Computed values

* TS for gas-phase protolytic ligand exchange between RhCl3 and HN(CH3)2 forming Rh(N(CH3)2)Cl2 with release of HCl, reaction path with 2S+1 = 1: ωB97X-D3(BJ) length of the forming H–Cl bond 1.29 Å, MBO of the forming H–Cl bond 0.94
* gas-phase TS for protolytic formation of Ti(NH2)3Cl from Ti(NH2)2Cl2 and NH3 with release of HCl, reaction path with 2S+1 = 1: ωB97X-D3(BJ) length of the forming H–Cl bond 1.36 Å, MBO of the forming H–Cl bond 0.81